Crystal	Method	Remark	Result
ruthenium atom replacing tungsten next to a missing sulfur atom in a free-standing 2H-WS2 monolayer	r²SCAN+rVV10	a lower bound, as the guest's own compounds aren't counted; not checked against measurements	formation energy when neutral (W-rich, with Ru from hcp Ru) 3.06 eV; formation energy when neutral (S-rich, with Ru from hcp Ru) 1.78 eV
substitutional Mo at the S site in a freestanding 2H-MoS2 monolayer under a compressive biaxial strain of 2%	rev-vdW-DF2	not checked against measurements	formation energy when neutral (from bcc Mo and α-S) 5.15 eV; formation energy when neutral (Mo-rich) 3.83 eV; formation energy when neutral (S-rich) 7.78 eV
Pd on Te's site in free-standing monolayer 2H-MoTe2	rev-vdW-DF2	a lower bound, as the guest's own compounds aren't counted; not checked against measurements	formation energy when neutral (Mo-rich, with Pd from fcc Pd) 1.75 eV; formation energy when neutral (Te-rich, with Pd from fcc Pd) 2.01 eV
substitutional Nb on the Se site in freestanding 2H-WSe2 monolayer	r²SCAN+rVV10	not checked against measurements	formation energy when neutral (from bcc Nb and solid Se) 4.31 eV